* Sc3Ga2N5 (I4/mmm), (110) surface, 4.4 Å film: DFT (LDA) electron affinity χ 3.73 eV
* ordered SnS0.5Se0.5 (P21/m, #11), freestanding sheet, 1-layer: r2SCAN+rVV10 electron affinity χ 3.35 eV
* WMoO6 (Pmn21), sheet, 2 layers: DFT (LDA) electron affinity χ 7.08 eV
* ordered In0.5Ga0.5Se (P63mc, #186), freestanding sheet, 4 layers thick: HSE06@PBE (remark: doubtful) electron affinity χ 4.16 eV